compound; space group; functional; result
RuCuAl; Cmmm; r2SCAN meta-GGA; volume 12.8 Å³ per atom
Mn-Pd-Sn compound MnPd14Sn; No. 123; r²SCAN + SOC; "magnetic anisotropy constant -0.10 MJ/m³; magnetic anisotropy energy -0.15 meV per magnetic atom; spin magnetisation 0.29 T"
Zr5MnSb2; I4/mcm; r2SCAN meta-GGA; formation energy -0.60 eV per atom
yttrium magnesium selenide Y2MgSe3; No. 139; r2SCAN meta-GGA; bulk modulus 77 GPa
Rh-Pt-Ga compound Rh6PtGa; No. 12; r2SCAN meta-GGA; "elastic constant (C44) 137 GPa; elastic constant (C55) 93.2 GPa; elastic constant (C66) 139 GPa; elastic constant (C15) -25.3 GPa; elastic constant (C25) -1.7 GPa; elastic constant (C35) 33.2 GPa"
FeGeOTe; Pbcm; r²SCAN+rVV10; sizes of spin moments (with spin-orbit coupling, Fe) 3.23 μB
KPu2Cl7; Cmmm; r²SCAN+rVV10 shifted to the HSE06 gap; "refractive index at long wavelengths 1.68; electronic permittivity 2.83; refractive index at 589 nm 1.71; birefringence at long wavelengths 0.027; birefringence at 589 nm 0.032; Abbe number 39"
barium indium tantalum oxide Ba4InTaO8; No. 65; r²SCAN + SOC; "valence spin splitting 0.00 meV; valence spin splitting coefficient α 0.00 eV Å; conduction spin splitting 0.00 meV; conduction spin splitting coefficient α 0.00 eV Å"